compound & space group & case & method & remark & result \\
\hline
chalcopyrite ZnGeAs2 & I-42d & Nb substituting for Ge, 1 in 10 & r2SCAN+rVV10 & - & net spin moment of the cell 1 μB; largest spin moment on one atom 0.643 μB \\
Bi2AsTe & R-3m & (10-10) surface, 7.8 Å thick layer & DFT (LDA) & - & work function 4.59 eV \\
VCrRu2 & P4/mmm & - & DFT-r2SCAN & - & density of states within about 0.4 eV of the Fermi level 0.945 states/eV per atom; spin polarisation near the Fermi level 68.08 %; largest spin moment on one atom 2.852 μB; energy of mixing from VRu and CrRu in the Pm-3m structure -66.87 meV/atom \\
RuAsSe & P21 & - & DFT-HSE06 & - & calculated smallest direct gap 1.910 eV; hole mass (harmonic mean over directions) 0.873 m_e \\
TiPtS2Se2 & Pm & substitutional tellurium on the selenium site (Te_Se) (next to 1 Pt and 2 Ti), 1 out of 8 & PET-MAD-S 1.6 (machine-learned potential) & doubtful: it includes the strain energy of another functional's geometry & substitution energy 0.33 eV \\
Ba3FeRuO8 & R3m & - & DFT-r2SCAN & doubtful: the average over energy may be far from the value at the Fermi level itself, and can even change the other way & density of states within about 0.4 eV of the Fermi level 0.391 states/eV per atom \\
Na3GaF6 & R-3 & substitutional germanium on the gallium site (Ge_Ga), 1 out of 4 & r2SCAN+rVV10 & - & substitution energy 3.29 eV \\
Ag4Cu3 & I4/mmm & - & DFT-r2SCAN & - & density of states within about 0.2 eV of the Fermi level 0.270 states/eV per atom \\
SrCuS2 & Cmcm & (001) surface, 9.0 Å thick layer & DFT-HSE06 & doubtful: it includes the strain energy of another functional's geometry & surface energy 0.47 J/m2 \\
MnFe2Ga3 & Cmmm & substitutional zinc on the iron site (Zn_Fe), 1 out of 12 & DFT-PBEsol & - & density of states within about 0.4 eV of the Fermi level 0.646 states/eV per atom; spin polarisation near the Fermi level 0.80 %; net spin moment of the cell 2.251 μB; largest spin moment on one atom 2.653 μB \\
Ca2LaAgF8 & I4/mmm & substitutional strontium on the calcium site (Sr_Ca), 1 out of 4 & DFT-PBEsol & - & substitution energy -0.03 eV \\
Cd5ZnS4Se2 & Cm & neutral vacancy on the cadmium sublattice (V_Cd) (site 4 of 5), 24-atom host supercell & HSE12 & - & calculated widest gap near the Fermi level 1.706 eV; calculated gap between filled and empty levels 0.000 eV; largest spin moment on one atom 0.354 μB \\